Q: What does HSE06 give for Al6Ge5 [R-3c]?
A: The computed widest band gap in the vicinity of the Fermi level is 0.845 eV and the computed E$_{gap}$ (HOMO-LUMO) is 0.845 eV.

Q: What does r2SCAN give for Sr$_2$Ir$_2$Si$_5$Ge [Amm2]?
A: The average distance between each Si atom and its closest neighbour is 2.390 angstrom.

Q: What does r²SCAN+rVV10 give for the (010) surface of NiAsS [Pca21] (16.8 Å film)?
A: The E$_{vac}$ − E$_F$ is 5.1 eV.

Q: What does PBEsol give for NaLi$_3$Cu$_2$As$_2$ [Pm]?
A: The Debye temperature (elastic) is 319.1 K.